Computed values

Formula  Symmetry  Case  Theory  Remark  Result  measured
AuCu3Sn4  C2/m  -  r²SCAN  doubtful: it includes the strain energy of another functional's geometry  heat of formation -0.03 eV per atom  -
rutile TiO2  P42/mnm  (001) surface, 8.9 Å film  SevenNet-l3i5+D3(BJ) (machine-learned potential)  -  surface energy σ 1.46 J/m^2  TiO2 (rutile, P42/mnm): mean surface energy 2.2 J/m² (anhydrous surface)
α-elemental tin  -  (111) surface plane, 7.6 Å film, hydrogen-capped  r²SCAN  -  E_vac − E_VBM 4.81 eV  -
monoclinic ordered Ga₀.₄Al₀.₆Sb  Cm  neutral Al monovacancy (site 1 of 3), 30-atom cell, from the pure elements  PET-OMAD-S+D3(BJ) (machine-learned potential)  -  formation energy E_f 2.20 eV  -
tetragonal ordered Ba₀.₅Sr₀.₅Cu₂B₂O₆  I422  -  HSE  not the ground state  calculated energy band gap 3.24 eV  -
trigonal tellurium  P3₂21  neutral lattice vacancy, 27-atom cell, from the pure elements  SevenNet-l3i5 (machine-learned potential)  doubtful: it includes the strain energy of another functional's geometry  formation energy E_f 0.44 eV  Te (P3121): vacancy formation energy 0.8 eV (single crystal, approximate, from quenched-in acceptor concentration attributed to vacancies, quenching)
hexagonal tungsten dinitride (WN₂)  P6̄m2  -  r²SCAN  -  cell length a 2.910 Å; c-axis lattice parameter 3.893 Å; volumetric mass density 12.32 g cm⁻³; average nearest-neighbour interatomic distance 1.640 Å; shortest interatomic distance d_min 1.417 Å  WN2 (hexagonal): density 7.7 g/cm³
HfZrSi2  Pmc21  (010) surface, 10.5 Å film  r²SCAN  -  work function Φ 3.90 eV  -